Computed values

formula & symmetry & functional & energy separation to the next valence band of the same spin [eV] \\
\hline
Mn2Si2O7 & C2/m & r2SCAN+U & 0.11 \\